At the r2SCAN level, missing O atom with N added, near the boundary of amorphous HfO2 on amorphous SiO2 (2.0 Å from interface 1 on the amorphous HfO2 side) (remark: one site in one model; the defect moves or rebonds away from this site; a lower structure may be missing; not checked against measurements) shows an E_bind of N (isolated-atom reference, positive = stable against loss of the atom), same charge +2 with and without the atom of 1.34 eV and a binding energy with respect to atomic N (positive = exothermic binding) at EF = EV + Eg/2 of amorphous HfO2 of 5.87 eV.